Calculated properties

Task: estimate the PBE+D4 result for a nanosheet of 2H-gallium(II) sulfide (number of layers: 3).
Answer: electron affinity χ 4.04 eV

Q: What does HSE06 hybrid DFT give for a nanosheet of ordered InSe0.5S0.5 (P-3m1) (1-layer slab) (remark: doubtful)?
A: The electron affinity χ is 4.00 eV.

Task: estimate the HSE06 hybrid DFT result for the (001) face of orthorhombic bismuth trifluoride (film thickness 7.6 Å).
Answer: electron affinity χ 3.00 eV

Q: What does rev-vdW-DF2 give for a sheet of MoSeTe (P3m1) (2 layers)?
A: The electron affinity χ is 3.77 eV.

Task: estimate the DFT (PBE) result for the (11-20) face of Ag2GaAlO4 (P-3m1) (film thickness 7.4 Å).
Answer: electron affinity χ 4.32 eV

Q: What does HSE06@PBE give for the (11-20) face of ordered In0.75Al0.25P (P3m1) (film thickness 10.2 Å)?
A: The electron affinity χ is 3.61 eV.

Q: What does r2SCAN meta-GGA give for the (10-10) face of Al5InN6 (P31m) (film thickness 9.6 Å)?
A: The electron affinity χ is 3.43 eV.

Q: What does DFT-LDA give for a sheet of Sb2Se3?
A: The electron affinity χ is 4.98 eV.

Q: What does DFT (PBEsol) give for the (100) surface of SnGeO4 (Cmmm) (12.9 Å film)?
A: The electron affinity χ is 7.18 eV.

Q: What does rSCAN give for the (11-20) face of Al3PAsSb (P3m1) (film thickness 8.2 Å)?
A: The electron affinity χ is 4.25 eV.

Q: What does DFT (PBEsol) give for the (11-20) surface of NaMoO2 (R-3m) (5.7 Å film)?
A: The electron affinity χ is 2.01 eV.

Task: estimate the DFT-LDA result for the (11-20) face of B2NP (P3m1) (film thickness 4.3 Å).
Answer: electron affinity χ 5.54 eV

Task: estimate the DFT (PBE) result for the (11-20) face of Y3Si2I (P-3m1) (film thickness 4.1 Å).
Answer: electron affinity χ 2.96 eV

Task: estimate the vdW-DF result for the (11-20) face of In3Ga2PAs4 (R3m) (film thickness 8.4 Å).
Answer: electron affinity χ 4.00 eV

Task: estimate the DFT (PBEsol) result for the (010) face of ordered Hf0.5Zr0.5O2 (P2_1/m) (film thickness 5.4 Å).
Answer: electron affinity χ 2.79 eV

Q: What does HSE06@PBE give for the (001) surface of Ge2Si (Cmcm) (16.4 Å film, hydrogen-capped)?
A: The electron affinity χ is 3.73 eV.